Sr₂La₃In₂TaO₁₂ (space group P-1), ion: Bi3+, site: La2; r²SCAN with spin-orbit coupling, ΔSCF scaled to measurement; A-band excitation energy of Bi(III): 3.73 eV